{"formula": "CdHf3N4", "sg": "Pm-3m, no. 221", "xc": "r2SCAN meta-GGA", "volume [Å³/atom]": 11.9}